First-principles data

PBE run on NaCl-type RbI finished: optical permittivity ε_opt = 2.71; vs measured: electronic permittivity = 2.63 (NaCl structure, square of refractive index)
BLYP run on double perovskite NbAlSr2O6 finished: optical permittivity ε_opt = 4.49